DFT results

With PBEsol, we obtain for one Mn adatom on the Ta(110) surface biaxially compressed by 3% (remark: the same calculation in r2SCAN+rVV10 missed its lab check on metal adatoms) an energy change on adsorbing an isolated atom on the surface (negative if bound) of -3.805 eV.

With r2SCAN+rVV10, we obtain for a single Mo adatom on Cu(111) with Cr in a quarter of its top layer (remark: this method missed its lab check on metal adatoms; functionals disagree on its spin; the added element's arrangement is assumed) an energy change on adsorbing an isolated atom on the surface (negative if bound) of -3.176 eV.

With r2SCAN+rVV10, we obtain for a single Au adatom on monolayer MoS2 under 3% of biaxial tension (remark: this method missed its lab check on metal adatoms) an energy change on adsorbing an isolated atom on the surface (negative if bound) of -1.064 eV.

With RPBE, we obtain for a single C adatom on Al(100) (remark: not checked against measurements) an energy change on adsorbing an isolated atom on the surface (negative if bound) of -6.649 eV.

Calculations on a copper adatom on gold (100) with r2SCAN+rVV10 (remark: this method missed its lab check on metal adatoms) yield an energy change on adsorbing an isolated atom on the surface (negative if bound) of -3.642 eV.

Calculations on a sulfur adatom on platinum (100) with PBEsol (remark: not checked against measurements) yield an energy change on adsorbing an isolated atom on the surface (negative if bound) of -6.308 eV.

Calculations on a single Ta adatom on Nb(100) with RPBE (remark: the same calculation in r2SCAN+rVV10 missed its lab check on metal adatoms) yield an energy change on adsorbing an isolated atom on the surface (negative if bound) of -6.794 eV.

Calculations on a single Ti adatom on graphene under 3% of biaxial tension with PBEsol (remark: the same calculation in r2SCAN+rVV10 missed its lab check on metal adatoms; a closer site of lower spin may have been missed) yield an energy change on adsorbing an isolated atom on the surface (negative if bound) of -2.478 eV.

Calculations on a single Ta adatom on Ir(111) under 3% of biaxial compression with PBEsol (remark: the same calculation in r2SCAN+rVV10 missed its lab check on metal adatoms) yield an energy change on adsorbing an isolated atom on the surface (negative if bound) of -8.342 eV.

With r2SCAN+rVV10, we obtain for a tin adatom on ruthenium (0001) (remark: this method missed its lab check on metal adatoms) an energy change on adsorbing an isolated atom on the surface (negative if bound) of -4.707 eV.

Calculations on a hydrogen adatom on palladium (111) with r2SCAN+rVV10 (remark: not checked against measurements; the slab's magnetism may be an artefact) yield an energy change on adsorbing an isolated atom on the surface (negative if bound) of -3.018 eV.

With PBEsol, we obtain for a bismuth adatom on molybdenum (211) (remark: the same calculation in r2SCAN+rVV10 missed its lab check on metal adatoms) an energy change on adsorbing an isolated atom on the surface (negative if bound) of -5.070 eV.

With PBEsol, we obtain for a single Cu adatom on one layer of pseudomorphic Ru on W(110) (remark: the same calculation in r2SCAN+rVV10 missed its lab check on metal adatoms; the clean slab's structure differs between functionals; the added element's arrangement is assumed) an energy change on adsorbing an isolated atom on the surface (negative if bound) of -3.621 eV.

Calculations on a lone Ge adatom on the dehydroxylated, siloxane-reconstructed α-quartz SiO2(0001) surface with r2SCAN+rVV10 (remark: not checked against measurements) yield an energy change on adsorbing an isolated atom on the surface (negative if bound) of -0.382 eV.

Calculations on an individual Cl atom on an uncovered TiC(100) substrate with r2SCAN+rVV10 (remark: not checked against measurements) yield an energy change on adsorbing an isolated atom on the surface (negative if bound) of -2.716 eV.

With r2SCAN+rVV10, we obtain for a single O adatom on bare NiSi(010), in the setting Pnma, whose b is the shortest axis (remark: not checked against measurements; probably depends on the cell's size; the thin slab distorts; the surface is metastable, as it has a lower form) an energy change on adsorbing an isolated atom on the surface (negative if bound) of -6.611 eV.